* a-InGaZnO (In:Ga:Zn = 1:3:2), O atom (bonded to 3 Ga; 3.60 Å from the defect) at interstitial H (charge +1; as a hydroxyl; nearest metals Zn at 2.4 Å, In at 2.5 Å, In at 2.8 Å, Ga at 2.9 Å and Zn at 2.9 Å): DFT-r2SCAN (remark: not checked against measurements; a learned potential made the glass; without the cell's charged background, about 0.2 eV higher per unit of positive charge; with the core hole its sign may differ) initial-state ΔBE(O 1s) vs. the O mean in the defect-free film 0.03 eV, initial-state O 1s core-level binding energy shift relative to the same atom in the defect-free structure 0.10 eV
* BPSG (Si₂₈B₆P₄O₇₅ model, Si:B:P = 14:3:2), reaction Si-O + H2 → Si-H + H-O of one molecule with one Si-O bond, at one 1.62 Å bond picked as typical, with the attacked Si bonded to 4 O, and the leaving O to 2 Si at an angle of 143° to the bond: r2SCAN+rVV10 (remark: the glass is a bond-switching model; a higher saddle may lie on the way) ZPE correction to the TS energy (relative to the gas-phase molecule and the empty glass) 0.14 eV
* Ru [P6₃/mmc], one oxygen atom captured by a single vacancy, O next to 3 Ru, including the vacancy's formation, O taken from H2O with release of H2: RPBE on rescaled r2SCAN geometries (remark: not checked against measurements) solution energy without ZPE correction 4.07 eV, dissolution energy with r2SCAN zero-point correction 3.86 eV
* otherwise H-terminated Ge(001)-(2×1), reaction Ge2H6(g) → GeH3* + GeH3* (dissociative adsorption; GeH3 goes to the Sn atom and GeH3 to the Ge atom) at the two atoms of one dimer (bare Ge and bare Sn), 2.56 nm² cell: HSE06-D3(BJ)//r2SCAN+rVV10 with a ωB97M-V cluster correction (remark: r2SCAN+rVV10 missed its lab check on barriers; a lower path may exist) ΔE‡ (from the adsorbed state) 1.40 eV, relative energy of the transition state (zero = separated reactants) 0.73 eV, overall activation energy, largest rise from any state to a later one 1.40 eV
* amorphous Si3N4, reaction Si-N + NH3 → Si-NH2 + H-N of one molecule with one Si-N bond, at one 1.65 Å bond picked for a low transition state and for a low product, with the attacked Si bonded to 4 N, and the leaving N to 3 Si at angles of 118° and 132° to the bond, in the product: r2SCAN+rVV10 (remark: a learned potential made the glass; the attacked bond doesn't fully break) Si–N distance (attacked atom to leaving atom) 1.78 Å, internuclear distance r between the attacked silicon and the nitrogen of the attacking molecule 1.73 Å, separation between the incoming molecule's N and the transferred H 2.24 Å, interatomic distance between the departing N and the migrating H 1.02 Å
* gas-phase dissociative electron attachment e⁻ + Ru(allyl)(CO)2 → Ru(CO)2⁻ + allyl: PBE0-D3(BJ)//ωB97X-D3(BJ) (remark: not checked against measurements) thermochemical onset at 0 K 1.77 eV
* buckled-dimer p(2×2) phase of the pristine Ge(100) surface, etch step PF3(g) → F (on 1 Ge) + PF2 (on 1 Ge) (PF3 breaking its P-F bond), 1.28 nm² cell: r2SCAN+rVV10 zero-point contribution to the activation barrier measured from the adsorbed reactant -0.05 eV, zero-point correction to the barrier measured from the separated reactants -0.01 eV, vibrational zero-point correction to ΔE_ads of the unreacted molecule 0.04 eV, ZPE(product) − ZPE(separated reactants) -0.01 eV
* amorphous Al₂O₃ surface bearing 7.2 OH groups per nm², reaction MoCl5 → MoCl4* + Cl* at a full inhibitor layer of methanesulfonic acid (bound by MeSO3H + OH* → CH3SO3* + H2O; 3.6 per nm²), less one molecule per cell,, 1.11 nm² cell: r2SCAN+rVV10 (remark: an unconfirmed saddle; one patch of a glass that a learned potential made; the slab has a lower form) partial charge of the reacting Al atom at the transition state from Bader analysis 2.58 e, partial charge of the reacting O atom at the transition state from Bader analysis -1.33 e, partial charge of the reacting Mo atom at the transition state from Bader analysis 2.20 e, partial charge of the reacting Cl atom at the transition state from Bader analysis -0.67 e
* amorphous InGaZnO4, O atom (neighbours Zn at 1.85 Å (which has 3 O), Ga at 1.92 Å (4 O), Zn at 2.14 Å (4 O), In at 2.41 Å (6 O); 1.92 Å from the defect) at an O vacancy (charge +2; the missing O was bonded to 1 Ga and 2 Zn; nearest metals Zn at 2.0 Å, Zn at 2.0 Å, Ga at 2.6 Å, Ga at 2.9 Å and In at 3.7 Å), 1 eV broadening, energy scale calibrated to ZnO's measured peak: LAK with a full core hole on r2SCAN geometries (remark: such values missed their lab check; a learned potential made the glass; includes a lasting rearrangement of the glass) onset energy of the oxygen K-edge NEXAFS spectrum at the 0.25 Mb level 531.71 eV, E_centroid (O K-edge XAS, 528–548 eV) 538.71 eV, X-ray absorption peak energy Ep (O K edge, 1st of 3 peaks) 533.1 eV, position of the 2nd of 3 oxygen K-edge absorption peaks 537.7 eV, O K-edge XAS peak energy E_peak (3rd of 3) 543.2 eV
* gas-phase dissociative ionization e⁻ + SiMe3(Me-amd) → SiMe3⁺ + Me-amd + 2 e⁻, Me-amd: N,N'-dimethylacetamidinato: PBE0-D3(BJ)//ωB97X-D3(BJ) (remark: not checked against measurements) thermochemical onset at 0 K 10.12 eV
* polar orthorhombic (Pca21) HfO2 with Ta on 12.5% of the cation sites and compensating vacancies on 3.12% of the cation sites, stress-free, one quasi-random Hf27Ta4O64 cell, single domain, axis 1 the long one and 3 along the polarization as counted from fluorite: r2SCAN+rVV10 clamped-ion piezoelectric constant e33 0.61 C/m², e33 − e33^(0), with e33^(0) the clamped-ion term -2.18 C/m², clamped-ion elastic stiffness C33 453 GPa
* Os [P6₃/mmc], freestanding [101̄0]-oriented nanowire, 0.95 nm in diameter,, 24 atoms per repeat: PBEsol on rescaled r2SCAN geometries (remark: this method missed its lab check on elements' work functions) Φ 4.76 eV
* [Si(C₂H₃O₂)₂(OH)₄]2- in aqueous media, octahedral, singlet, ligand bound by 2 carboxyl O; ligand, in any protonation state: acetate: ωB97M-V/SMD//B3LYP-D4 with no outer waters lowest Wiberg bond index (WBI) among the Si–carboxyl O bonds 0.35, largest Wiberg bond index between Si and a carboxyl O of the ligand 0.36, Si–OH Wiberg bond index (min) 0.58, greatest Wiberg bond index from Si to a hydroxido ligand 0.62
* HNMe2 adsorbed on fluorinated bixbyite Y2O3(111), with 3.1 bridging F per nm², coverage 0.52 per nm², intact: r2SCAN+rVV10 shortest bond length between an N atom of the adsorbate and an Y atom of the surface 2.58 Å, maximum change in C–N bond length upon adsorption 0.017 Å
* L10 PtZn [P4/mmm], averaged over orientations, single crystal with fully diffuse surfaces: RPBE + a Boltzmann size-effect model (remark: not checked against measurements; its bulk resistivity comes from a calculation that missed its lab check) resistivity of a 5 nm wide square wire at 295 K 25.9 μΩ-cm, resistivity of a 10 nm wide square wire at 295 K 15.0 μΩ-cm, resistivity of a 20 nm wide square wire at 295 K 9.34 μΩ-cm, resistivity of a 50 nm wide square wire at 295 K 5.87 μΩ-cm
* interstitial hydrogen in amorphous indium gallium zinc oxide (In:Ga:Zn = 1:2:1), 171-atom sample no. 2, Fermi level at the conduction band minimum, against ½H2: DD-PBE0 (remark: a learned potential made the glass; the activation energy is too high, to judge by measurements) E_f + Em (lowest formation energy, long-range migration barrier), q = +1 0.68 eV